Calculations on Hf$_4$GaGe (space group I422) with the Boltzmann equation for a metal (on r2SCAN's electron-phonon coupling, with PBEsol's spin-orbit correction) yield a mean free path of electrons at 300 K in r2SCAN, with any correction for spin-orbit coupling of 5.5 nm, a phonon-limited resistivity at 300 K in r2SCAN, with any correction for spin-orbit coupling of 31.84 μΩ cm, a resistivity at 300 K of a square wire 8 nm wide in r2SCAN, with any correction for spin-orbit coupling of 28.1 μΩ cm, a Drude lifetime of the electrons at 300 K in r2SCAN, with any correction for spin-orbit coupling of 12.3 fs, a ratio of the highest to the lowest resistivity by direction of 2.24 and a phonon-limited resistivity at 300 K along the best direction of 20.07 μΩ cm.
With phonons alone in r2SCAN, at 300 K, we obtain for Y$_4$CN (space group Imma) a mean free path of electrons at 300 K in r2SCAN, with any correction for spin-orbit coupling of 4.5 nm and a phonon-limited resistivity at 300 K of 53.52 μΩ cm.
Calculations on rock-salt HfN with the Boltzmann equation for a metal (on r2SCAN's electron-phonon coupling, with PBEsol's spin-orbit correction) yield a mean free path of electrons at 300 K in r2SCAN, with any correction for spin-orbit coupling of 4.4 nm, a phonon-limited resistivity at 300 K in r2SCAN, with any correction for spin-orbit coupling of 16.02 μΩ cm, a resistivity at 300 K of a square wire 8 nm wide in r2SCAN, with any correction for spin-orbit coupling of 22.3 μΩ cm, a Drude lifetime of the electrons at 300 K in r2SCAN, with any correction for spin-orbit coupling of 3.6 fs, a ratio of the highest to the lowest resistivity by direction of 1.00 and a phonon-limited resistivity at 300 K along the best direction of 16.02 μΩ cm.
With phonons alone in r2SCAN, at 300 K, we obtain for CaMg8Cu4 (space group I4/mmm) a mean free path of electrons at 300 K in r2SCAN, with any correction for spin-orbit coupling of 14.3 nm and a phonon-limited resistivity at 300 K of 10.58 μΩ cm.